First-principles data

At the r²SCAN level, CaAuP (space group P6_3/mmc, no. 194) (wavelength: 827, thickness: 10) shows a reflectance at 827 nm of 36 %, a plasmonic quality −ε1/ε2 at 827 nm of 0.00, a lightness L* of 74, a redness a* of -1, a yellowness b* of 5 and a chroma C* of 5.